DFT results

compound	space group	method	remark	mixing enthalpy with respect to Pm-3m Ca3GeO and Pm-3m Sr3GeO [meV per atom]
Sr2CaGeO	P4/mmm, No. 123	r²SCAN+rVV10	doubtful: the cell and its end members may not have kept one structure	22.88